DFT results

| formula | space group | case | functional | remark | result |
|---|---|---|---|---|---|
| theta-Al$_{2}$O$_{3}$ | C2/m, no. 12 | nitrogen-on-oxygen substitution (N$_\text{O}$) (site 2 of 3), sublattice concentration 1/18 | PBE+D3 | - | net spin magnetisation per cell 1 μB; maximum spin magnetic moment on a single atom 0.886 μB |
| LaScAl2O6 | Imm2 | neutral Sc vacancy, 40-atom cell | r²SCAN | - | net spin magnetisation per cell 3 μB; maximum spin magnetic moment on a single atom 0.455 μB |
| trigonal Cd$_{2}$HgTe$_{4}$Zn | P3m1, no. 156 | bismuth-on-tellurium substitution (Bi$_\text{Te}$) (next to 3 Hg and 1 Zn), sublattice concentration 1/16 | LDA | doubtful | net spin magnetisation per cell 0.401 μB; maximum spin magnetic moment on a single atom 0.140 μB |
| rhombohedral CdGeO$_{6}$SnZn | R3, no. 146 | aluminum-on-tin substitution (Al$_\text{Sn}$), sublattice concentration 1/4 | PBE+D3(BJ) | doubtful | net spin magnetisation per cell 0.000 μB; maximum spin magnetic moment on a single atom 0.000 μB |
| tetragonal MoO$_{6}$W | P4mm, no. 99 | niobium-on-tungsten substitution (Nb$_\text{W}$), -1.5% (001) epitaxial strain, dopant fraction 1/4 | GGA-PBE | doubtful | net spin magnetisation per cell 0.002 μB; maximum spin magnetic moment on a single atom 0.000 μB |
| monoclinic AlInN$_{8}$Y$_{6}$ | C2/m, no. 12 | neutral yttrium vacancy (V$_\text{Y}$) (site 3 of 3), 32 atoms/cell | HSE03 | doubtful | net spin magnetisation per cell 2.996 μB |
| anatase-type O$_{2}$Zr | I4$_{1}$/amd, no. 141 | neutral zirconium vacancy (V$_\text{Zr}$), 30 atoms/cell | LDA | - | net spin magnetisation per cell 4 μB; maximum spin magnetic moment on a single atom 0.500 μB |
| monoclinic Hf$_{3}$N$_{4}$O$_{6}$Zr$_{3}$ | Cm, no. 8 | carbon-on-nitrogen substitution (C$_\text{N}$) (site 4 of 4), doped with 12.5% carbon | GGA-PBE | - | net spin magnetisation per cell 0.999 μB; maximum spin magnetic moment on a single atom 0.272 μB |
| Ba2ZrTiO6 | Fm-3m | neutral Ba vacancy, 40-atom cell | WC | doubtful | net spin magnetisation per cell 0.475 μB; maximum spin magnetic moment on a single atom 0.015 μB |
| R-phase BiFeO$_{3}$ | - | neutral iron vacancy (V$_\text{Fe}$), 30 atoms/cell | GGA-PBE | - | net spin magnetisation per cell 0.000 μB; maximum spin magnetic moment on a single atom 3.548 μB |
| Mo$_{4}$S$_{3}$SeTe$_{4}$ | - | neutral molybdenum vacancy (V$_\text{Mo}$) (next to 3 S and 3 Te) in a sheet, 36 atoms/cell | LDA | doubtful: the moment doesn't fit the electron count, so bands are partly filled on this k-mesh | net spin magnetisation per cell 1.421 μB; maximum spin magnetic moment on a single atom 0.121 μB |
| matlockite-type BaClF | P4/nmm, no. 129 | neutral barium vacancy (V$_\text{Ba}$), 24 atoms/cell | r²SCAN | - | net spin magnetisation per cell 2 μB; maximum spin magnetic moment on a single atom 0.283 μB |
| monoclinic Ge$_{5}$N$_{8}$Si | Pm, no. 6 | neutral germanium vacancy (V$_\text{Ge}$) (site 5 of 5), 28 atoms/cell | GGA-PBEsol | - | net spin magnetisation per cell 4 μB |
| rhombohedral Al$_{2}$Se$_{3}$ | R3, no. 146 | antimony-on-selenium substitution (Sb$_\text{Se}$) (site 2 of 4), sublattice concentration 1/24 | r²SCAN | - | net spin magnetisation per cell 0.999 μB; maximum spin magnetic moment on a single atom 0.075 μB |
| Sc2AlN3 | P2/m | C substituting for N (site 2 of 4), 16.7% C | HSE06 | doubtful | net spin magnetisation per cell 0.129 μB; maximum spin magnetic moment on a single atom 0.045 μB |
| CuPt-ordered AlInP$_{2}$ | R3m, no. 160 | lead-on-indium substitution (Pb$_\text{In}$), sublattice concentration 1/7 | r²SCAN | - | net spin magnetisation per cell 0.994 μB; maximum spin magnetic moment on a single atom 0.148 μB |